DFT results

compound, space group, theory, total magnetic moment per atom [μ_B/atom]
Ba4Ge3O10, Cmce, r2SCANh, 0.0
orthorhombic MgGeAsP, I2₁2₁2₁, r2SCAN+rVV10, 0.0